Computed values

DFT (r2SCAN) predicts that Co6HfTaTiSi6 (Fmm2) has a distance from cobalt to the furthest atom in its first coordination sphere of 2.213 Å.